1. orthorhombic InI2 [Pnna]: HSE energy of formation -0.6 eV/atom